First-principles data

r2SCAN+rVV10 gives Ba<sub>2</sub>NF(10-14) deposited on Ga<sub>2</sub>Se<sub>3</sub>(010) a work of separation of 1.07 J/m², a shortest distance across of 1.81 Å and an interface dipole of -2.59 eV. r2SCAN+rVV10 predicts that rhombohedral Ga<sub>2</sub>O<sub>3</sub>(0001) deposited on Bi<sub>2</sub>GeTe<sub>4</sub>(0001) has a work of separation of 0.401 J/m², a shortest distance across of 2.77 Å and an interface dipole of 0.627 eV. r2SCAN+rVV10 gives δ-NbN(100) deposited on GeS(100) (remark: this method failed a lab check: work of separation) a work of separation of 0.919 J/m². r2SCAN+rVV10 gives Ni<sub>3</sub>S<sub>2</sub>(10-11) deposited on AuSn<sub>4</sub>(010), lattice match 2 a work of separation of 0.896 J/m², a shortest distance across of 2.57 Å and a contact potential of 0.335 eV.